amorphous SiCN:H dielectric whose H atomic fraction is 21% (represented by Si₄₆N₃₂C₂₆H₂₈), reaction Si-C + H2 → Si-H + H-C of one molecule with one Si-C bond, product state for one representative 1.9 Å Si–C bond, attacked Si initially coordinated by 3 N and 1 C, leaving C by 1 H and 3 Si at 87°, 123° and 136° to that bond by r²SCAN+rVV10 (remark: the glass is a bond-switching model) → distance from the attacked Si to the leaving C 2.71 Å, distance from the attacked Si to the molecule's attacking H 1.49 Å, distance from the molecule's attacking H to the transferred H 2.37 Å, distance from the leaving C to the transferred H 1.08 Å
GaN, Oᵢ, charge -2, C3v symmetry, further mode above the host's phonon bands: the highest of 2, largest on an N with 4 Ga as neighbours by r2SCAN → harmonic wavenumber 855 cm-1
a-Ga₂O₃, O atom (neighbours Ga at 1.76 Å (which has 4 O), Ga at 1.78 Å (4 O)), defect-free, melt-quenched sample 5 by r²SCAN ΔSCF (remark: not checked against measurements; a learned potential made the glass) → core-level O 1s binding-energy shift (relative to its element's mean in the defect-free film) -1.04 eV
(100)-oriented orthorhombic Hf₀.₅Zr₀.₅O₂ on amorphous Al₂O₃, Zr atom (bonded to 6 O at 2.06 to 2.22 Å; 2.2 Å from the defect's centre; 1.4 Å into the orthorhombic Hf0.5Zr0.5O2 from the interface) at an O vacancy (charge 0; at the interface) in a stack by PBEsol ΔSCF on HSE06 geometries (remark: atoms' shifts narrowly missed their lab check; one small model of the interface; the alloy is an ordered stand-in) → core-level Zr 3d binding-energy shift (relative to the mean line inside the orthorhombic Hf0.5Zr0.5O2 without the defect) -0.82 eV, initial-state part of the Zr 3d shift (relative to the mean line inside the orthorhombic Hf0.5Zr0.5O2 without the defect) -0.29 eV, final-state (screening) part of the Zr 3d shift (relative to the mean line inside the orthorhombic Hf0.5Zr0.5O2 without the defect) -0.53 eV
AlN, B_Al-Y_Al pair, charge -1, spin 1/2, about Cs symmetry, nucleus: Al with 4 N at 1.88 to 1.92 Å and 1 B at 2.39 Å, 2.39 Å from the atom with the most spin, mean of 2 alike by r²SCAN on HSE06 geometries (remark: the isotropic part lacks core polarization) → isotropic ²⁷Al hyperfine coupling a -9.41 MHz, axial ²⁷Al hyperfine coupling b (A∥ = a + 2b) 7.42 MHz
c-BP, Ba_B by r2SCAN → unpaired electrons (charge +1) 0.0, unpaired electrons (charge 0) 1, unpaired electrons (charge -1) 0.0, local moment on the Ba atom (charge 0, in its PAW sphere) 0.01 μB
[Pb(SO₄)(OH)(H₂O)]⁻ anion in water, distorted trigonal pyramidal, singlet, ligand bound by 1 sulfuryl O; ligand, in any protonation state: sulfate by ωB97M-V/SMD//B3LYP-D4 with no outer waters → HOMO energy -9.717 eV, LUMO energy (may be a diffuse state) 0.763 eV, continuum solvation energy -388.7 kJ/mol, dipole moment (about the center of mass) 20.87 D
β-Si₃N₄(0001) surface with 6.0 NH₂ and 6.0 NH groups per nm², surface N atom (bonded to H and Si, and to B of the adsorbate; donating an H bond to N; level with the adsorbate-free surface's top heavy atom) beside the adsorbed product of the step N-BCl2* + N2H4 → N-BCl(NHNH2)* + HCl (earlier: BCl3 binds at N-H and loses Cl as HCl), adsorbed at a surface density of 0.67 × 10¹⁴ per cm² by r²SCAN+rVV10 (remark: the product may have lower forms) → bond length N-H 1.02 Å, bond length N-Si 1.73 Å, bond length N-B (to the adsorbate) 1.41 Å, hydrogen-bond length from H to its acceptor (donated to N) 1.92 Å
reaction chd* → cyclo[CH2CHCHCHCHCH]* + H* on Ru(0001) precovered with 1.3 dmpd per nm², 1.59 nm² cell, chd: 1,3-cyclohexadiene, dmpd: 2,4-dimethylpentadienyl by harmonic transition-state theory on r²SCAN+rVV10//rev-vdW-DF2 (remark: the same calculation in rev-vdW-DF2 missed its lab check on clean surfaces' barriers; may be too fast, as any rise to the separated fragments isn't counted) → log10 of the forward rate constant in s⁻¹ (200 °C) 11.9, log10 of the forward rate constant in s⁻¹ (300 °C) 12.1, log10 of the forward rate constant in s⁻¹ (400 °C) 12.2
gaseous MoCl5(py), name: pentachloro(pyridine)molybdenum by G0W0@ωB97X-D3(BJ)//ωB97X-D3(BJ) (remark: not checked against measurements) → binding energy of occupied level 25 (counted from the highest, with levels of like energy grouped) 18.8 eV, binding energy of occupied level 26 (counted from the highest, with levels of like energy grouped) 21.6 eV, binding energy of occupied level 27 (counted from the highest, with levels of like energy grouped) 24.0 eV, binding energy of occupied level 28 (counted from the highest, with levels of like energy grouped) 24.5 eV, binding energy of occupied level 29 (counted from the highest, with levels of like energy grouped) 24.8 eV, binding energy of occupied level 30 (counted from the highest, with levels of like energy grouped) 24.9 eV
the reaction ZrI4* + AlCl3* → AlCl3I* + ZrI3* on Al-terminated D023-ZrAl3(110) by rev-vdW-DF2 (remark: this method missed its lab check) → activation barrier from the separately adsorbed reactants 1.87 eV
InAlP2 (P-4m2) with Ge on 12.5% of the In sites (1.4×10²¹ cm⁻³), ordered alloy, periodic array of neutral dopants, at the undoped r2SCAN lattice, no spin-orbit coupling by HSE06 on r²SCAN geometries (remark: not checked against measurements) → calculated band gap of the undoped host 2.265 eV, calculated change in the band gap on doping (between the host-like band edges) -0.037 eV